We ran r2SCAN on Na2NiO2 (space group #166) and found that its DOS within ~0.2 eV of EF is 0.429 states/eV per atom, its DOS spin polarization near EF is 76.71 % and its largest atomic spin magnetic moment is 1.352 μ_B.